{"formula": "Pd at the Σ13 (510)[001] STGB in bcc Mo", "case": "solute swapped for a Mo atom 1.6 Å from the plane of the boundary, one per 0.76 nm² of boundary area", "xc": "r2SCAN meta-GGA", "remark": "this method missed its lab check", "segregation energy from a substitutional site in bulk Mo (negative if bound) [eV]": -0.38}
{"formula": "tungsten at the coincidence-lattice interface of molybdenum (110) with the titanium-terminated (111) face of TiN", "case": "one impurity atom per 0.98 nm², near-coincidence match of 14:13 surface cells, in-plane rotation 0.8°, misfit accommodated by straining TiN 0.2% and -2.7%", "xc": "DFT (PBEsol)", "remark": "not checked against measurements; an idealized interface, with no sites tried inside the TiN", "segregation energy from a substitutional site in bulk Mo (negative if bound) (most stable site) [eV]": 0.01}
{"formula": "Zn segregant at the Al-terminated Mo(110)/α-Al2O3(0001) coincidence interface", "case": "preferred interstitial site, one solute in every 0.77 nm², 11:4 surface cells coincident, 7.1° twist, Al2O3 lattice strained by 2.4% and -3.9%", "xc": "r2SCAN meta-GGA", "remark": "not checked against measurements; an idealized interface, with no sites tried inside the Al2O3; the cell's two interfaces act on each other across the thin layer", "segregation energy from a substitutional site in bulk Mo (negative if bound) [eV]": -1.21}